* PtPdMg2Sr2Si4 [C222, No. 21]: SCAN (remark: doubtful: it includes the strain energy of another functional's geometry) enthalpy of formation -0.65 eV atom⁻¹
* AlGaBeSe4 [I-4, No. 82]: r²SCAN+D3(BJ) (remark: without LO-TO splitting) highest-frequency Γ mode without LO–TO splitting 488 cm^-1
* Co4NbTa3Ge4 [P-43m, No. 215], +1% uniaxial strain along [110]: HSE06 density 10.68 g/cm^3, nearest-neighbor distance averaged over all atoms 2.439 Å, shortest Ta–X distance (X in the first shell) 2.440 Å, longest Ta bond length in the first coordination shell 2.457 Å, avg. transverse strain ε_T -0.256 %
* Ni5MnPtFe [P4/mmm, No. 123]: r2SCAN lowest q = 0 optical phonon frequency ν_opt (minus sign if imaginary) 114.6 cm^-1
* Ca5B3O9F [Cm, No. 8], at 8 GPa: HSE06 calculated bandgap energy 6.42 eV
* SrMgAu2Ga2 [P-3m1]: optPBE-vdW enthalpy of formation -0.62 eV atom⁻¹
* LiPd2Ca2 [Immm, No. 71]: HISS electronic DOS in a window of about ±0.2 eV centered on the Fermi energy 0.308 states/eV per atom
* AlInO3 [R3m, No. 160]: SevenNet-0+D3(BJ) (machine-learned potential) (remark: without LO-TO splitting) highest-frequency Γ mode without LO–TO splitting 657 cm^-1